r²SCAN predicts that an O atom (bonded to 1 In, 2 Ga and 1 Zn; 3.79 Å from the defect) at interstitial H (charge -1; as a hydroxyl; nearest metals Zn at 2.5 Å, Zn at 2.5 Å, Zn at 2.5 Å, Ga at 3.2 Å and Ga at 3.2 Å) in amorphous phase of In-Ga-Zn-O with 1:2:1 cation stoichiometry (remark: such values missed their lab check; a learned potential made the glass; metals trap two of the electrons, and in HSE06 such forms are almost never as stable as charge +1; includes a lasting rearrangement of the glass) has a NQCC C_Q for ¹⁷O of 2.10 MHz and an asymmetry parameter of the nuclear quadrupole interaction of 0.60. r²SCAN predicts that an O atom (bonded to 3 Ga; 2.79 Å from the defect) at an O vacancy holding one H (charge +1; as H on metal; the missing O was bonded to 1 In, 1 Ga and 1 Zn; nearest metals Zn at 1.9 Å, In at 2.1 Å, Ga at 2.7 Å, Zn at 3.4 Å and Zn at 3.4 Å) in reduced-density amorphous InGaZnO4 (ρ = 5.53 g cm⁻³) (remark: such values missed their lab check; a learned potential made the glass; includes a lasting rearrangement of the glass) has a NQCC C_Q for ¹⁷O of -3.53 MHz and an asymmetry parameter of the nuclear quadrupole interaction of 0.63. optB88-vdW//rev-vdW-DF2 predicts that loss of one H atom from adsorbed AlHCl2 to the surface, forming AlCl2* and H*, on Al-terminated Al3Ta(110) (remark: the same calculation in rev-vdW-DF2 missed its lab check; the top lies below the separated reactants or products) has a forward barrier Ea,fwd, referenced to the adsorbed reactant of 0.55 eV and a transition-state energy relative to the gas-phase reactant of -1.59 eV. PBEsol ΔSCF on r2SCAN+rVV10 geometries gives a C atom (bonded to 3 H and Al, and to Mo of the surface) of intact adsorbed AlMe2(OiPr) on pristine Mo(110) (surface coverage 0.89 nm⁻²) (remark: not checked against measurements; at best metastable, as a reacted form is lower) a C 1s CLS (reference: C bonded to 3 H and Al in gas-phase Al(CH3)2(OiPr), work function φ of the adsorbate-free surface added) of -1.39 eV. BEEF-vdW on rescaled rev-vdW-DF2 geometries gives a single As dopant replacing a host atom 4.4 Å under the Ir(111) surface (remark: the same calculation in rev-vdW-DF2 missed its lab check on pure metals) an E_form(As_Ir) with respect to AsH3(g) − 3/2 H2(g) and solid Ir of 0.78 eV. r2SCAN+rVV10 gives CO adsorbed on monolayer WS2 (freestanding) (molecular adsorbate, areal density 0.72 nm⁻²) a net atoms-in-molecules (Bader) charge on the adsorbate of -0.01 e and a vacuum level shift ΔE_vac due to adsorption of -0.01 eV. r²SCAN predicts that Sn_Si in beta-silicon nitride (P63/m, hexagonal) (overall spin moment 0 μB when the defect charge is 0, 1 μB when it is -1) (remark: one charge is never the lowest (negative U); such values missed their lab check) has a lattice relaxation energy in charge state 0, starting from the relaxed structure of charge state -1 of 1.70 eV, a mean number of phonons emitted (Huang–Rhys factor) on relaxing in charge state 0 from the charge -1 geometry of 65, an effective vibrational energy ħΩ of the charge 0 state along the 0/-1 configuration coordinate of 23 meV, an effective vibrational energy ħΩ of the charge -1 state along the 0/-1 configuration coordinate of 24 meV and a full width at half maximum of the emission band at 0 K for hole capture at charge -1 of 0.57 eV. PBEsol + Boltzmann transport with a constant mean free path predicts that TlCuSe2 (I-42d) (r2SCAN structure) (remark: not checked against measurements; its Fermi surface is small, so slight doping could change this greatly; it has a gap, or nearly one, in some functional, so may be no metal) has a transverse orbital magnetoresistance ratio averaged over three axes for field times mean free path of 100 T nm of 6.9 %, a transverse orbital magnetoresistance ratio averaged over three axes for field times mean free path of 1000 T nm of 240 %, a longitudinal orbital MR ratio [ρ(B) − ρ(0)]/ρ(0) at Bℓ = 100 T nm, three-axis mean of 2.7 % and a longitudinal orbital MR ratio [ρ(B) − ρ(0)]/ρ(0) at Bℓ = 1000 T nm, three-axis mean of 22 %. GGA-PBEsol predicts that the band of the Ge-O stretch of OH bonded to Ge (one mode per cell) at the reacting site after the step H2O(g) → OH* + H* (at the two atoms of one dimer (bare Ge and bare Ge)) on otherwise H-passivated Si(001)-(2×1) surface (2.4 nm² surface cell) (remark: not checked against measurements; the product may have lower forms) has an IR intensity per cell with the field normal to the surface of 25 km/mol. r2SCAN+rVV10 gives the reaction [C6H6N]* + TiCl4 → Cl* + [C6H6N]TiCl3 at a full inhibitor layer of aniline (bound by aniline + OH* → C6H6N* + H2O; 2.7 per nm²) on amorphous TiO2 with 4.1 OH per nm² (1.46 nm² cell) (remark: not checked against measurements; one patch of a glass that a learned potential made) a reaction energy between isolated reactants and isolated products of 0.13 eV. r2SCAN+rVV10 gives RuCp2 adsorbed on bare α-quartz SiO2(0001), closed by siloxane bridges (molecular adsorbate, areal density 0.70 nm⁻²) an energy cost of deforming the surface to its adsorbed geometry of 0.00 eV, a ΔE_def of the adsorbate of 0.01 eV, an interaction energy between the deformed adsorbate and the deformed surface of -0.46 eV and a nonlocal dispersion contribution to the adsorption energy of -0.35 eV. PBEsol ΔSCF on r2SCAN+rVV10 geometries gives a Cl atom (bonded to 3 Ru of the surface) of reacted SiMe3Cl (split into C3H9Si (on Ru) and Cl (on Ru)) on pristine Ru(0001) (surface coverage 0.99 nm⁻²) (remark: not checked against measurements; other products may be lower) a core-level Cl 2p3/2 binding-energy shift (relative to Cl bonded to Si in gaseous SiMe3Cl, after adding the adsorbate-free surface's work function) of -1.11 eV. ωB97M(2) with measured sublimation enthalpies gives the reaction RhCl(PF3)2(g) + 1/2 H2O(g) → Rh(s) + 2 PF3(g) + 1/4 O2(g) + HCl(g) (remark: the same calculation in ωB97M-V missed its lab check) an enthalpy of reaction at 298 K of 1.02 eV. HSE06 on r2SCAN+rVV10 geometries gives indium-doped AlN, rocksalt phase, doping level 8.33% of cation sites (cell and ions relaxed to zero stress, single Al44In4N48 SQS cell) (remark: the same calculation in r2SCAN+rVV10 missed its lab check) an energy difference from the wurtzite phase, E − E_wurtzite of 395.3 meV per formula unit. transition-state theory with Eckart tunneling on PBE0-D3(BJ)//ωB97X-D3(BJ) gives the gas-phase ligand exchange Ni(CH2CHCH2)Cp + AlH3 → NiH(CH2CHCH2) + AlH2Cp (remark: not checked against measurements; in ωB97M-V at 300 °C it's limited by the products' separation, so only an upper bound; overstated, as the saddle lies below the reactants) a base-10 logarithm of the limiting high-pressure rate constant k∞ in cm³ molecule⁻¹ s⁻¹ at 100 °C of -22.6, a base-10 logarithm of the limiting high-pressure rate constant k∞ in cm³ molecule⁻¹ s⁻¹ at 200 °C of -19.3, a base-10 logarithm of the limiting high-pressure rate constant k∞ in cm³ molecule⁻¹ s⁻¹ at 300 °C of -17.1 and a base-10 logarithm of the limiting high-pressure rate constant k∞ in cm³ molecule⁻¹ s⁻¹ at 400 °C of -15.6. vdW-DF2 gives GeEt4 adsorbed on bare Cu(111) (molecular adsorbate, areal density 0.67 nm⁻²) (remark: the same calculation in r2SCAN+rVV10 missed its lab check) an E_slab+ads − E_slab − E_ads,free of -0.55 eV. PBEsol ΔSCF on r2SCAN+rVV10 geometries predicts that an F atom (bonded to Ta, and to Al of the surface; one of 2 alike) of intact adsorbed TaF5 on clean NiAl(110) (surface coverage 1.08 nm⁻²) (remark: not checked against measurements) has a F 1s binding energy plus the adsorbate-free surface's work function, minus the 1s binding energy of F bonded to Ta in gaseous TaF5 at 1.88 Å from its heavy neighbor of -2.66 eV. HSE gives Si on In's site in bixbyite In2O3 (Ia-3) (in its lowest form at each charge) (remark: not checked against measurements) a minimum eigenvalue of the elastic dipole tensor P(q = +1), electron chemical potential at the VBM (positive for a defect that expands the host) of -18.5 eV, an intermediate principal component of the defect elastic dipole in charge state +1, Fermi energy at the valence-band maximum, positive for a defect that expands the host of -18.5 eV and a maximum principal elastic dipole, charge +1, EF − E_VBM = 0 (positive for expansion) of -13.4 eV. GGA-PBEsol gives Cl substitution for Si at the (011) TB of C54 TiSi2 (one solute atom per 1.13 nm², Miller indices for the setting with short a, intermediate b and long c) (remark: not checked against measurements; the fracture surfaces are metastable) a change in Griffith work of interfacial separation per solute atom (Rice-Wang, negative if embrittling), solute at the energetically preferred site on either fracture surface of -3.83 eV. PBE0-D3(BJ)//ωB97X-D3(BJ) gives gaseous CdMe2 (name: dimethylcadmium) an ionisation energy (vertical) of 8.87 eV. transition-state theory on ωB97M(2)//PBE0-D3(BJ) predicts that the gas-phase reaction Ga(OMe)3 + NH3 → Ga(NH2)(OMe)2 + MeOH (remark: not checked against measurements; the saddle lies below the separated products; the reactants first form a complex; the barrier from the reactants' complex may be much higher) has a log10 of the rate per molecule in s⁻¹ at a co-reactant partial pressure of 100 Pa and 200 °C of 4.4, a log10 of the rate per molecule in s⁻¹ at a co-reactant partial pressure of 100 Pa and 300 °C of 4.0 and a log10 of the rate per molecule in s⁻¹ at a co-reactant partial pressure of 100 Pa and 400 °C of 3.8. ωB97M-V//r2SCAN+rVV10 predicts that C2H6 on fluorinated α-Al2O3(0001) with 15.3 bridging F/nm² (molecular adsorbate, areal density 0.73 nm⁻²) (remark: not checked against measurements) has an E_slab+ads − E_slab − E_ads,free of -0.18 eV. r2SCAN-D4//ωB97X-D3(BJ) gives the gas-phase ion-pair formation e⁻ + MoCpCl(CO)3 → MoCl(CO)3⁻ + Cp⁺ + e⁻ (remark: not checked against measurements) a thermochemical threshold at 0 K of 7.80 eV. r2SCAN+rVV10 predicts that substitutional F on the Se site in freestanding 1T-SnSe2 monolayer (remark: a shallow level, mostly set by the cell's size; depends on the cell's size; such values missed their lab check) has a charge-state transition level (+/0) referenced to the VBM of 0.76 eV, a charge-state transition level (+/0) under the CBM of 0.34 eV and a (+1/0) transition level referenced to vacuum of -5.57 eV. r2SCAN-D4//PBE0-D3(BJ) predicts that the gas-phase reaction GaH2(NHtBu) → GaH + tBuNH2 (remark: not checked against measurements) has an enthalpy of activation at 298 K (one step) of 227.5 kJ/mol. r2SCAN ΔSCF on r2SCAN+rVV10 geometries predicts that an O atom (bonded to Mo, and to Hf of the surface) of intact adsorbed MoO2Cl2 on amorphous HfO2 with 6.7 OH per nm² (coverage 0.84 per nm²) (remark: not checked against measurements; one small patch, and a learned potential made the glass) has an O 1s core-level shift with respect to Mo-bound O in gaseous MoO2Cl2 of -2.85 eV, an O 1s initial-state shift vs. Mo-bound O in MoO2Cl2(g) of -1.43 eV and a core-hole screening part of the O 1s CLS relative to O bonded to Mo in an isolated MoO2Cl2 molecule of -1.42 eV. rev-vdW-DF2//r2SCAN+rVV10 predicts that the reaction Hf(acac)* + F* + Sn(acac)2(g) → Hf(acac)2* + SnF(acac)(g) at the added Hf atom (originally bonded to 6 F) on HfF4(100) with one added HfF4 unit (1.52 nm² supercell) (remark: not checked against measurements) has a reaction energy ΔE for taking up the ligand of -0.65 eV. CCSD(T)//PBE0-D3(BJ) predicts that the gas-phase reaction GeMeCl3 → GeCl3 + Me has a ΔH_diss(298 K) of the bond of 336.8 kJ/mol. r2SCAN+rVV10 gives the reaction Si-C + H2O → Si-OH + H-C of one molecule with one Si-C bond in amorphous SiC:H dielectric whose H atomic fraction is 42% (represented by Si40C44H60) (at one 1.91 Å bond picked for a low product, with the attacked Si bonded to 1 H and 3 C, and the leaving C to 1 H and 3 Si at angles of 101°, 103° and 131° to the bond, with the molecule beside it, before it reacts) (remark: the glass is a bond-switching model) an interatomic distance from the attacked Si center to the leaving-group C of 1.92 Å, a r(Si_attacked–O_molecule) of 3.77 Å, a distance d(O–H) between the molecule's O and the H being transferred of 0.97 Å and an internuclear distance r from the migrating H to the leaving-group C of 4.29 Å.